Calculated properties

Q: What does hybrid DFT (HSE06) give for BaAs2 [#11] (at the lattice parameters of CaAs2)?
A: The calculated band-gap energy is 0.00 eV.